Simulation summary

an O vacancy with added N near the interface of orthorhombic HfO2(100) on amorphous SiO2 (0.3 Å into the orthorhombic HfO2 from interface 1) was studied in TASK (remark: one site in one model; a metastable level in HSE06; the defect moves or rebonds away from this site; includes a wider rearrangement of the stack; the same calculation in HSE06 missed its lab check), where its defect charge transition energy (+5/+4) above the valence band edge of orthorhombic HfO2 equals 1.93 eV, its defect charge transition energy (+4/+3) above the valence band edge of orthorhombic HfO2 equals 1.09 eV and its defect charge transition energy (+3/+2) above the valence band edge of orthorhombic HfO2 equals 2.01 eV.